LAK on r2SCAN geometries gives an O atom (bonded to 2 Ga and 2 Zn; 3.00 Å from the defect) at an O vacancy holding one H (charge +1; as H on metal; the missing O was bonded to 1 In and 3 Ga; nearest metals Ga at 2.0 Å, Ga at 2.3 Å, Ga at 2.4 Å, In at 2.5 Å and Ga at 3.7 Å) in amorphous InGaZnO4 (remark: such values missed their lab check; a learned potential made the glass) an oxygen-17 quadrupolar coupling C_Q of -4.28 MHz.
PBE0-D3(BJ)//ωB97X-D3(BJ) gives the gas-phase dissociative ionization e⁻ + Sn(NEtMe) → Sn + NEtMe⁺ (rearranged) + 2 e⁻ (remark: not checked against measurements; an atom's spin-orbit lowering may be too small) a thermochemical threshold E_th(0 K) of 7.69 eV.
PBE0-D3(BJ)//ωB97X-D3(BJ) predicts that vapor-phase Ir(N₂) splitting into one iridium atom and N₂ (remark: not checked against measurements) has a BDE(0 K) of 1.04 eV.
HSE06-D3(BJ)//r2SCAN+rVV10 predicts that the reaction Zn(acac)* + Cl* → Zn vacancy + ZnCl(acac)(g) at a top Zn atom (originally bonded to 4 Cl) on exposed (100) plane of delta-phase ZnCl₂ (1.82 nm² supercell) (remark: not checked against measurements) has an E_des of the etch product of 2.31 eV.
r2SCAN+rVV10//rev-vdW-DF2 gives Al(CH3)Br2 adsorbed on Al-terminated Al3Ta(110) (remark: the same calculation in rev-vdW-DF2 missed its lab check) an E_ads (negative if bound) of -2.21 eV and a ΔE_f [Al(s), HBr(g), CH₄(g), H₂(g) reference] of -3.76 eV.
r2SCAN ΔSCF on r2SCAN+rVV10 geometries gives a C atom (in CH3; bonded to 3 H, and to Ta of the surface; one of 2 alike) of reacted InMe3 (split into CH3In (on Ta) and 2 × CH3 (on Ta)) on TaN(100) (cubic, clean, distorted) (surface concentration Γ = 0.65 nm⁻²) (remark: its lab check passed, but had no case like this; the thin slab distorts; the surface is metastable, as it has a lower form; the slab is probably too thin, so it may be 0.4 eV off; other products may be lower) a C 1s binding energy (referenced to the Fermi level, calibrated to one measured line) of 283.73 eV.
r2SCAN+rVV10 predicts that MoO₂Cl₂ adsorbed at the bare (001) face of β-Mo₂N (molecularly adsorbed at 0.69 per nm²) (remark: the surface is metastable, as it has a lower form) has a Bader charge on the adsorbate (net, positive for electron loss) of -1.67 e and a change in work function on adsorption (ΔΦ) of 0.53 eV.
DD-RSH-CAM gives the point defect Cl_O in C-type scandium oxide (remark: this method missed its lab check) a most positive thermodynamically stable charge state of 1 e and a lowest stable charge state q of -1 e.